Relaxed structures from a DFT study of B on C's site next to vanadium (V, which isn't a vacancy) on Si's site in SiC (P63mc); 4H polytype, on the C site with 4 Si at 1.89 Å and the Si site with 4 C at 1.88 to 1.89 Å

They can include metastable forms, forms that only their symmetry keeps from distorting, and reference structures, such as a clean host or a free molecule. Many lattices were held, and may come from another functional. Learned potentials proposed many of the starting structures, and made any amorphous part.

A supercell with the defect (1 B, 79 C, 79 Si and 1 V atoms), relaxed in r2SCAN:
160
Lattice="-6.1558 10.6622 0 7.6948 -2.6655 -10.0772 -12.3116 -5.3311 0" pbc="T T T"
Si -6.162 -5.307 -10.063
Si -3.068 -5.306 -10.064
Si 0.002 -5.33 -10.076
Si -7.692 -2.664 -10.074
Si -4.615 -2.66 -10.076
Si 1.529 -2.666 -10.076
Si 4.589 -2.671 -10.064
Si -9.215 -0.018 -10.064
Si -7.667 2.661 -10.065
Si -3.082 5.327 -10.075
Si -0.018 5.309 -10.064
C -6.174 -5.298 -8.185
C -3.059 -5.295 -8.185
C -7.694 -2.664 -8.188
C -4.617 -2.66 -8.188
C -1.537 -2.652 -8.189
C 1.524 -2.664 -8.188
C 4.575 -2.666 -8.186
C -9.215 -0.029 -8.186
C -6.151 0 -8.187
C -3.077 -0.001 -8.189
C 0.001 0.004 -8.19
C 3.075 0.002 -8.189
B -10.774 2.668 -8.247
C -7.655 2.666 -8.186
C -4.604 2.664 -8.188
C -1.542 2.654 -8.189
C 1.54 2.665 -8.189
C -6.155 5.333 -8.188
C -3.083 5.328 -8.187
C -0.021 5.298 -8.186
Si -4.617 -6.165 -7.575
Si -0.008 -3.551 -7.558
Si -6.162 -3.54 -7.553
Si -3.071 -3.535 -7.555
Si -7.686 -0.898 -7.554
Si -4.615 -0.888 -7.557
Si -1.536 -0.882 -7.558
Si 1.536 -0.887 -7.56
Si 4.614 -0.887 -7.558
Si -9.188 1.753 -7.577
Si -6.136 1.776 -7.554
Si -3.075 1.772 -7.557
Si 0.001 1.778 -7.559
Si 3.078 1.779 -7.559
Si -7.693 4.445 -7.557
Si -4.619 4.441 -7.558
Si -1.551 4.426 -7.556
Si 1.538 4.442 -7.559
Si -3.1 7.107 -7.555
Si -0.048 7.082 -7.577
C -7.694 -6.22 -5.664
C -9.233 -3.553 -5.663
C -6.157 -3.549 -5.659
C -3.078 -3.547 -5.661
C -10.774 -0.886 -5.665
C -7.692 -0.89 -5.66
C -4.617 -0.887 -5.662
C -1.539 -0.886 -5.661
C 1.538 -0.887 -5.662
C -12.324 1.771 -5.667
C -9.224 1.773 -5.667
C -6.151 1.777 -5.661
C -3.078 1.776 -5.662
C 0 1.779 -5.662
C -7.697 4.444 -5.664
C -4.62 4.442 -5.662
C -1.545 4.44 -5.662
C -10.773 4.457 -5.667
C -6.16 7.109 -5.663
C -3.085 7.107 -5.662
Si -10.773 2.666 -5.068
Si -6.154 -5.328 -5.041
Si -7.694 -2.664 -5.036
Si -4.617 -2.663 -5.037
Si -1.541 -2.664 -5.041
Si -9.232 0.002 -5.042
Si -6.155 0.001 -5.038
Si -3.08 0 -5.041
Si 0.001 0.002 -5.042
Si 3.081 0 -5.044
Si -7.693 2.665 -5.042
Si -4.616 2.665 -5.037
Si -1.54 2.667 -5.041
Si 1.541 2.67 -5.043
Si -9.235 5.335 -5.042
Si -6.158 5.331 -5.04
Si -3.081 5.331 -5.039
Si -0.003 5.331 -5.042
Si -4.619 7.996 -5.042
Si -1.541 7.995 -5.043
C -9.229 -5.333 -3.153
C -10.772 -2.661 -3.154
C -12.312 -0.001 -3.151
C -9.234 0.001 -3.152
C -3.082 -0.002 -3.152
C -13.851 2.665 -3.152
C -10.773 2.665 -3.166
C -7.694 2.666 -3.153
C -1.539 2.669 -3.152
C -12.311 5.331 -3.152
C -9.233 5.331 -3.152
C -6.156 5.331 -3.15
C -3.078 5.331 -3.151
C -7.699 7.995 -3.152
C -4.614 7.995 -3.153
C -7.695 -2.666 -3.147
C -4.617 -2.665 -3.148
C -6.157 -0.001 -3.15
C 0 0.001 -3.138
C -4.616 2.665 -3.149
Si -10.757 -4.433 -2.534
Si -7.689 -4.443 -2.518
Si -12.31 -1.775 -2.519
Si -9.231 -1.773 -2.518
Si -6.156 -1.777 -2.518
Si -3.08 -1.778 -2.518
Si -13.85 0.888 -2.521
Si -10.772 0.891 -2.526
Si -7.696 0.89 -2.521
Si -4.621 0.888 -2.518
Si -1.553 0.897 -2.533
Si -15.387 3.553 -2.52
Si -12.308 3.552 -2.526
Si -9.236 3.551 -2.526
Si -6.156 3.554 -2.52
Si -3.079 3.556 -2.518
Si -10.771 6.218 -2.52
Si -7.696 6.215 -2.519
Si -4.615 6.217 -2.519
Si -6.155 8.869 -2.533
C -10.696 -4.399 -0.646
C -12.31 -1.774 -0.623
C -9.226 -1.765 -0.624
C -6.156 -1.776 -0.623
C -13.849 0.889 -0.625
C -10.772 0.89 -0.628
C -7.696 0.893 -0.627
C -4.631 0.888 -0.624
C -1.613 0.931 -0.645
C -9.235 3.55 -0.629
C -15.385 3.553 -0.623
C -12.308 3.553 -0.627
C -6.156 3.554 -0.625
C -3.083 3.562 -0.625
C -13.835 6.219 -0.624
C -10.768 6.218 -0.625
C -7.7 6.207 -0.624
C -4.612 6.21 -0.626
C -6.154 8.797 -0.646
C -9.236 8.883 -0.622
V 0.001 -0.001 -0.111
Si -9.233 0.009 0
Si -13.844 2.664 0.001
Si -10.772 2.664 -0.002
Si -7.695 2.667 -0.002
Si -4.62 2.666 0.001
Si -12.302 5.329 0
Si -9.236 5.322 0
Si -6.156 5.329 0.001
